unimolecular decomposition of TeH⁻ to Te and H⁻ in vacuum | ωB97M-V//ωB97X-D3(BJ) (remark: not checked against measurements) | dissociation energy at 0 K: 3.94 eV
gas-phase dissociation Hf(MeCp)⁺ → Hf⁺ + MeCp | ωB97M-V//ωB97X-D3(BJ) (remark: not checked against measurements; a ground state's spin is unsure; spin-contaminated; an atom's spin-orbit lowering may be too small) | dissociation energy at 0 K: 4.73 eV
gas-phase dissociation Mo(cod)(CO)2⁺ → Mo(CO)2 + cod⁺, cod: 1,5-cyclooctadiene | ωB97M-V//ωB97X-D3(BJ) (remark: not checked against measurements; a ground state's spin is unsure) | dissociation energy at 0 K: 5.19 eV
gas-phase dissociation WO2(OMe)⁺ → WO2⁺ + OCH3 | ωB97M-V//ωB97X-D3(BJ) (remark: not checked against measurements) | dissociation energy at 0 K: 4.84 eV
gas-phase dissociation CuCl(vtms)⁻ → CuCl⁻ + SiMe3(vinyl), vtms: vinyltrimethylsilane | ωB97M-V//ωB97X-D3(BJ) (remark: not checked against measurements) | dissociation energy at 0 K: 1.20 eV
gas-phase dissociation SiMeCl3⁺ → SiCl3 + CH3⁺ | ωB97M-V//ωB97X-D3(BJ) (remark: not checked against measurements) | dissociation energy at 0 K: 3.07 eV
gas-phase dissociation PtCp(OH)⁻ (rearranged) → Pt(OH)⁻ + Cp | ωB97M-V//ωB97X-D3(BJ) (remark: not checked against measurements) | dissociation energy at 0 K: 3.18 eV
the gas-phase dissociation CF3NF2⁺ → NF2CF2⁺ + F, parent molecule: pentafluoromethylamine | ωB97M-V//ωB97X-D3(BJ) (remark: not checked against measurements) | dissociation energy at 0 K: 2.78 eV
the gas-phase dissociation AlMeI2⁻ → AlMeI⁻ + I | ωB97M-V//ωB97X-D3(BJ) (remark: not checked against measurements) | dissociation energy at 0 K: 2.78 eV
gas-phase fragmentation of the CHI3⁻ anion to CI3⁻ and atomic hydrogen | ωB97M-V//ωB97X-D3(BJ) (remark: not checked against measurements) | dissociation energy at 0 K: 3.01 eV
gas-phase dissociation InMe(OH2)⁺ → In(OH2) + CH3⁺ | ωB97M-V//ωB97X-D3(BJ) (remark: not checked against measurements) | dissociation energy at 0 K: 5.27 eV
gas-phase dissociation SiEt3Cl⁺ → SiEt2Cl⁺ + C2H5 | ωB97M-V//ωB97X-D3(BJ) (remark: not checked against measurements) | dissociation energy at 0 K: 1.19 eV
gas-phase dissociation tBuCOOH⁺ → tBu⁺ + HOCO, parent molecule: pivalic acid | ωB97M-V//ωB97X-D3(BJ) (remark: not checked against measurements) | dissociation energy at 0 K: 0.64 eV
gas-phase dissociation HfCl(OMe)2⁻ → HfCl(OMe) + OCH3⁻ | ωB97M-V//ωB97X-D3(BJ) (remark: not checked against measurements; the spin-orbit correction may lower a closed shell slightly too much) | dissociation energy at 0 K: 4.05 eV
gas-phase dissociation Ta(NtBu)F2⁻ → TaF2 + NtBu⁻ | ωB97M-V//ωB97X-D3(BJ) (remark: not checked against measurements; a ground state's spin is unsure) | dissociation energy at 0 K: 7.12 eV
gas-phase dissociation HNsBu2⁺ → NsBu2 + H⁺, parent molecule: di-sec-butylamine | ωB97M-V//ωB97X-D3(BJ) (remark: not checked against measurements) | dissociation energy at 0 K: 9.75 eV